* NiPtF<sub>6</sub> (R-3), -0.75% biaxial strain parallel to (0001): DFT-LDA largest spin moment on one atom 1.536 μB, energy relative to the unstrained cell 0.396 meV/atom, mean in-plane stress, positive in tension -0.541 GPa
* KNiSnO4 (Pnma): r2SCAN meta-GGA largest spin moment on one atom 1.910 μB
* karelianite (V<sub>2</sub>O<sub>3</sub>): DFT-LDA largest spin moment on one atom 0.990 μB; vs experiment: ordered moment = 1.2 μB (for V)
* H<sub>12</sub>CuSnN<sub>2</sub>O<sub>6</sub> (P-1), +1.5% biaxial strain parallel to (100): HSE06 hybrid DFT largest spin moment on one atom 0.706 μB
* Mn<sub>3</sub>Co<sub>3</sub>B<sub>4</sub>O<sub>12</sub> (R3): r2SCAN meta-GGA largest spin moment on one atom 4.510 μB
* Bi<sub>2</sub>Fe<sub>2</sub>Co<sub>2</sub>O<sub>9</sub> (P2<sub>1</sub>/c): PBE+U largest spin moment on one atom 4.270 μB
* Ti3VO8 (P-4m2), +3% uniaxial strain along [001], other dimensions held: DFT-LDA largest spin moment on one atom 1.047 μB
* AgCrSSe (R3m), uniaxial strain ε = +1% along [0001]: DFT-LDA largest spin moment on one atom 3.175 μB